DFT results

BiSbS3 in Pnma, No. 62; G0W0 with spin-orbit coupling; calculated bandgap energy 1.44 eV
Mn2Pt5Ga in Pbam, (041) surface; r²SCAN; E_surf 1.64 J/m2
HgZnSe2 in I-42d; r²SCAN; modulus of rigidity (G) 21 GPa; modulus of elasticity 56 GPa
Cu3PSe2S2 in Pmn21, (210) surface; r²SCAN; E_surf 0.32 J/m2